According to r²SCAN, PdInGa5 (space group P4/mmm) has a real part of the dielectric function at 633 nm of -38 and an ε″(633 nm) of 23.
At the r²SCAN level, Y2Ni3AuGe4 (space group P-4m2) shows a real part of the dielectric function at 633 nm of -1.8 and an ε″(633 nm) of 13.
According to r²SCAN, VCo2Cu (space group No. 225) has a real part of the dielectric function at 633 nm of 14 and an ε″(633 nm) of 38.
At the r²SCAN level, YScCu2Sn2 (space group P3m1) shows a real part of the dielectric function at 633 nm of 3.1 and an ε″(633 nm) of 30.
According to r²SCAN, Sc2Rh5InGe2 (space group No. 127) has a real part of the dielectric function at 633 nm of 3.2 and an ε″(633 nm) of 20.
At the r²SCAN level, ZrNi5 (space group No. 191) shows a real part of the dielectric function at 633 nm of -11 and an ε″(633 nm) of 25.
At the r²SCAN level, SrPt2Zn3 (space group No. 191) shows a real part of the dielectric function at 633 nm of -10 and an ε″(633 nm) of 9.8.
According to r²SCAN, La2Au3Al (space group Fmmm) has a real part of the dielectric function at 633 nm of -8.2 and an ε″(633 nm) of 12.
According to r²SCAN, Ca2CuZn7 (space group No. 115) has a real part of the dielectric function at 633 nm of -21 and an ε″(633 nm) of 9.2.
At the r²SCAN level, GdCoC2 (space group No. 38) shows a real part of the dielectric function at 633 nm of 7.0 and an ε″(633 nm) of 13.
According to r²SCAN, YPdP (space group Pnma) has a real part of the dielectric function at 633 nm of 15 and an ε″(633 nm) of 16.
According to r²SCAN, Ti2SiAs3 (space group No. 115) has a real part of the dielectric function at 633 nm of 22 and an ε″(633 nm) of 25.
At the r²SCAN level, Fe6Co2N (space group No. 139) shows a real part of the dielectric function at 633 nm of 0.44 and an ε″(633 nm) of 23.
According to r²SCAN, YTa3C4 (space group No. 65) has a real part of the dielectric function at 633 nm of 2.4 and an ε″(633 nm) of 7.0.
According to r²SCAN, Co2RuZnN (space group No. 123) has a real part of the dielectric function at 633 nm of -3.6 and an ε″(633 nm) of 22.
At the r²SCAN level, Mg3In4Sn (space group No. 12) shows a real part of the dielectric function at 633 nm of -38 and an ε″(633 nm) of 22.